Crystal  Symmetry  System  Method  Remark  Result
reaction Si2Cl6* → SiCl2SiCl3* + Cl* on Si-terminated CoSi2(111) precovered with 2.0 Co(Cp) per nm²  -  1.49 nm² surface supercell  RPBE//rev-vdW-DF2  the barrier may be too low, as DFT didn't follow the whole path  reverse activation barrier from the separately adsorbed products 1.22 eV; ETS − E(gas-phase reactant) 1.43 eV
OH-terminated amorphous SiO2 (4.1 OH nm⁻²)  -  reaction O-H* + SiPh(OMe)3 → O-SiPh(OMe)2* + MeOH (SiPh(OMe)3 = trimethoxy(phenyl)silane), 1.45 nm² supercell, gas pressure 10 Pa  transition-state theory on ωB97M-V//r2SCAN+rVV10  not checked against measurements; one patch of a glass that a learned potential made; the slab has a lower form  Arrhenius activation energy for desorption of the gaseous product at 250 °C 0.38 eV; log10 of the rate coefficient for desorption of the gaseous product in s⁻¹ at 250 °C 11.7
amorphous HfO2 with 6.7 OH per nm²  -  MoO2Cl2 adsorbed on a full inhibitor layer of butylphosphonic acid (bound by BuPO3H2 + OH* → PC4H10O3* + H2O; 3.3 per nm²), less one molecule per cell,, 1.19 nm² cell  HSE06-D3(BJ)//r2SCAN+rVV10  not checked against measurements; one patch of a glass that a learned potential made  energy change on adsorption of the intact molecule (negative if bound) -1.26 eV
amorphous-phase InGaZnO4  -  O atom (bonded to 2 Ga and 1 Zn; 3.65 Å from the defect) at an O vacancy (charge +2; the missing O was bonded to 2 Ga and 1 Zn; nearest metals Zn at 1.9 Å, Ga at 2.1 Å, Ga at 2.7 Å, In at 3.6 Å and Ga at 3.8 Å)  r²SCAN  such values missed their lab check; a learned potential made the glass; includes a lasting rearrangement of the glass  electric quadrupole coupling constant C_Q of the O-17 nucleus 5.07 MHz; quadrupolar asymmetry parameter ηQ 0.41
gaseous TiCp(OH)2  -  name: (cyclopentadienyl)dihydroxotitanium  ωB97M-V//ωB97X-D3(BJ)  not checked against measurements  vertical ionization potential 7.02 eV; adiabatic ionisation energy 6.86 eV
adsorbed MoOCl4 on bare Co(0001)  -  coverage 1.19 × 10¹⁴ cm⁻², molecular state  r2SCAN+rVV10  at best metastable, as a reacted form is lower in r2SCAN+rVV10  min. d(Mo–Co), adsorbate Mo to surface Co 2.44 Å; min. d(Cl–Co), adsorbate Cl to surface Co 2.35 Å; min. d(O–Co), adsorbate O to surface Co 1.97 Å; largest Δd(Mo-Cl) on adsorption 0.375 Å; largest Δd(Mo-O) on adsorption 0.268 Å
dissociation of adsorbed SiHBr into adsorbed SiBr and H on Mo(321)  -  -  harmonic transition-state theory on RPBE//rev-vdW-DF2  the path may rise further; only an estimate, as no saddle converged  log10 of the rate constant of the forward reaction in s⁻¹ at 200 °C 11.8; log10 of the rate constant of the forward reaction in s⁻¹ at 300 °C 11.8; log10 of the rate constant of the forward reaction in s⁻¹ at 400 °C 11.9; log10 of the reverse reaction rate per site in s⁻¹ at unit coverages and 300 °C 12.2
Tl3Lu  Pm-3m  crystal structure from r2SCAN  r2SCAN + Boltzmann transport with a constant mean free path  this method missed its lab check; the bands' parts of the mean Hall coefficient nearly cancel, so unequal scattering could change even its sign  normal Hall coefficient at 295 K (low field, negative for n-type conduction) -0.174 ×10⁻¹⁰ m³/C